- Lu-substituted Al0.67Sc0.33N in the zinc blende structure, with a Lu cation site fraction of 4.17%, zero external stress, random alloy modelled by one Al30Sc16Lu2N48 SQS: HSE06 on r2SCAN+rVV10 geometries (remark: this method missed its lab check) theoretical bandgap energy (counting any defect levels) 3.92 eV
- diffusion of the Si vacancy along the coincidence interface of B20 CoSi(001) with Ti-terminated TiN(111), 6:15 coincidence cell, rotation angle 0°, TiN strained by 1.5% and -2.4%: r²SCAN (remark: this method missed its lab check; an idealized interface; the host has moments that may be an artifact; not relaxed in its magnetic state; the interface was relaxed in a higher electronic state) energy of the defect at the boundary minus that of the same defect in bulk CoSi -0.91 eV
- gas-phase reaction Si(OMe)3(OEt) → Si(OMe)3 + OEt: a collision-limit estimate on PBE0-D3(BJ) (remark: not checked against measurements) common logarithm of an upper bound on the high-pressure-limit rate constant in s⁻¹ at 200 °C -33.5, common logarithm of an upper bound on the high-pressure-limit rate constant in s⁻¹ at 300 °C -24.1, common logarithm of an upper bound on the high-pressure-limit rate constant in s⁻¹ at 400 °C -17.5
- the aqueous cleavage of the Si-N bond of Si(CH3)3-NHSiH3 (a cluster model of SiCN) by acid hydrolysis with H3O⁺, 3 further explicit waters, etchant at 1 mol/L, associative path: ωB97M-V/C-PCM//B3LYP-D4 (remark: this method missed its lab check) ΔG(separated reactants → reactant complex) at 25 °C 1.3 kJ mol⁻¹, activation free energy from the separated reactants to the first transition state (Si–O bond formation) at 25 °C 31.3 kJ mol⁻¹, ΔGIM relative to the sum of the isolated reactants (adduct intermediate, T = 25 °C) 25.1 kJ mol⁻¹, relative free energy of the product complex (PC) at 25 °C, with the sum of the isolated reactants set to zero -34.6 kJ mol⁻¹
- Si2CN4 (Aea2), magnesium atom occupying a silicon lattice site (Mg_Si): r2SCAN with HSE06 band edges + a polaron self-interaction correction 0–0 transition energy for electron capture starting from charge state -1 3.43 eV, structural relaxation energy after a defect of charge -1 captures an electron 0.75 eV, mean phonon energy ħω for electron capture at q = -1 92 meV, HR factor S, lower limit (e⁻ capture, charge state -1) 8.1, classical activation energy for non-radiative electron capture by a centre of charge -1 2.40 eV, 300 K emission peak width (FWHM) for capture of a CBM electron by the -1 charge state 0.64 eV
- the reaction Nb(CH3)* + H* → Nb* + CH4* on Si-terminated NbSi2(10-12): rev-vdW-DF2 (remark: the surface itself rearranges; the saddle is only one stage's, and another may be higher; DFT didn't follow the whole path) niobium-carbon distance in the activated complex (bond being broken) 2.24 Å, carbon-hydrogen distance in the activated complex (bond being formed) 1.52 Å, ν_imag of the transition state (magnitude, slab frozen) 1031 cm^-1, Bader charge on the adsorbate in the transition state (net) 0.45 e, ZPE correction to Ea,fwd 0.00 eV
- the gas-phase reaction NbCl2 → NbCl + Cl: ωB97M(2)//PBE0-D3(BJ) (remark: not checked against measurements) bond dissociation enthalpy at 298 K 501.7 kJ mol⁻¹
- surface step TaF5* + AlI2* → TaF4* + AlFI2* on the aluminum-terminated (110) face of Al3Ta: r2SCAN+rVV10//rev-vdW-DF2 (remark: the same calculation in rev-vdW-DF2 missed its lab check) activation energy relative to the separately adsorbed reactants 0.12 eV
- O in place of one Ir atom in the top plane of the Ir(111) surface, O relaxes off the site: r2SCAN+rVV10 on rescaled rev-vdW-DF2 geometries (remark: the same calculation in rev-vdW-DF2 missed its lab check on pure metals) incorporation energy of O in place of Ir (vs. gaseous H2O less H2 for O, crystalline Ir for the removed atom) 2.00 eV, E_seg (vs. equivalent site 4.4 Å deep, negative when this site is preferred) -2.23 eV
- gaseous Mo(MeCp)(CO)2⁻, anion of: dicarbonyl(methylcyclopentadienyl)molybdenum: ωB97M-V//ωB97X-D3(BJ) GS spin multiplicity 1
- gas-phase reaction Mo(CO)5(thf) → Mo(CO)5 + THF, thf: tetrahydrofuran: a collision-limit estimate on r2SCAN-D4//PBE0-D3(BJ) (remark: not checked against measurements) common logarithm of an upper bound on the high-pressure-limit rate constant in s⁻¹ at 200 °C 6.7, common logarithm of an upper bound on the high-pressure-limit rate constant in s⁻¹ at 300 °C 8.8, common logarithm of an upper bound on the high-pressure-limit rate constant in s⁻¹ at 400 °C 10.2
- 4H-SiC, interstitial hydrogen (H_i), spin-polarized, total moment 1 μB at charge state 0 and 0 μB at charge state -1, not the lowest-energy structure but a metastable one at charge state -1: r²SCAN (remark: one charge is never the lowest (negative U); such values missed their lab check) lattice relaxation energy in charge state 0, starting from the relaxed structure of charge state -1 0.55 eV, SHR in charge state 0, from the geometry of charge state -1 8.5, effective mode energy in charge state 0, one-dimensional 0/-1 configuration coordinate 60 meV, lattice relaxation energy in charge state -1, starting from the relaxed structure of charge state 0 0.61 eV, SHR in charge state -1, from the geometry of charge state 0 8.7, effective mode energy in charge state -1, one-dimensional 0/-1 configuration coordinate 66 meV